According to r²SCAN+rVV10, Si-substituted HfO2 with the tetragonal P42/nmc structure and an Si cation fraction of 6.25% (in-plane cell vectors of the polar phase's (111) plane scaled by -1% biaxial strain, own orientation of lowest energy, one special quasi-random Hf30Si2O64 cell) (remark: the tetragonal cell is distorted, and is tetragonal only on average) has a mean Bader charge on Si atoms of 3.31 e, a mean Bader charge on Hf atoms of 2.73 e and a mean Bader charge on O atoms of -1.39 e.